DFT results

- thallium rhenium fluoride TlReF₆ in C2/m: DFT (r2SCAN) magnetic polarization J 0.18 T
- manganese vanadium selenide MnVSe₄ in C2/m: r²SCAN+rVV10 magnetic polarization J 0.39 T, spin polarization of the density of states at the Fermi level 60 %
- AgNi2AuO4 in P-6m2: r²SCAN+U magnetic polarization J 0.26 T, spin polarization of the density of states at the Fermi level 65 %
- GdK₂O₈RbV₂ in P3̄m1: DFT (r2SCAN) magnetic polarization J 0.34 T
- ScVFe intermetallic in Imma: DFT (r2SCAN) magnetic polarization J 0.020 T, spin polarization of the density of states at the Fermi level -14 %
- BaAgVTe3 in P21/m: r²SCAN+rVV10 magnetic polarization J 0.13 T, spin polarization of the density of states at the Fermi level 88 %
- potassium cerium plutonium oxide K₂CePuO₄ in P2/m: r²SCAN+U magnetic polarization J 0.49 T
- Ca2CeNbO6 in Pc: r²SCAN+U magnetic polarization J 0.086 T